First-principles data

* the gas-phase ion-pair formation e⁻ + YH(vinyl)2 → Y(vinyl)2⁺ + H⁻ + e⁻: r2SCAN-D4//ωB97X-D3(BJ) (remark: not checked against measurements) thermochemical reaction threshold ΔE(0 K) 7.60 eV
* reaction Mo(N2)(g) + e⁻ → Mo(g) + N2⁺(g) + 2e⁻: B2GP-PLYP-D3(BJ)//ωB97X-D3(BJ) (remark: not checked against measurements) thermochemical reaction threshold ΔE(0 K) 15.58 eV
* Se⁺ + S⁻ ion-pair channel in gas-phase electron–SeS collisions: CCSD(T)//ωB97X-D3(BJ) (remark: not checked against measurements) thermochemical reaction threshold ΔE(0 K) 11.24 eV
* dissociative electron attachment to gas-phase VBr4 yielding VBr3⁻ + Br: CCSD(T)//ωB97X-D3(BJ) (remark: not checked against measurements; a large triples correction) thermochemical reaction threshold ΔE(0 K) -0.43 eV
* gas-phase ion-pair formation e⁻ + SnF4(NMe3) → SnF4⁻ + NMe3⁺ + e⁻: PBE0-D3(BJ)//ωB97X-D3(BJ) (remark: not checked against measurements) thermochemical reaction threshold ΔE(0 K) 6.48 eV
* gas-phase dissociative electron attachment e⁻ + P(iPr)Cl2 → PCl2⁻ + iPr: r2SCAN-D4//ωB97X-D3(BJ) (remark: not checked against measurements) thermochemical reaction threshold ΔE(0 K) 1.05 eV
* the gas-phase ion-pair formation e⁻ + CF2BrI → CF2Br⁺ + I⁻ + e⁻: B2GP-PLYP-D3(BJ)//ωB97X-D3(BJ) (remark: not checked against measurements) thermochemical reaction threshold ΔE(0 K) 7.44 eV
* dissociative electron capture by gaseous ScOCl to give ScCl + O⁻: CCSD(T)//ωB97X-D3(BJ) (remark: not checked against measurements; a ground state's spin is unsure) thermochemical reaction threshold ΔE(0 K) 5.71 eV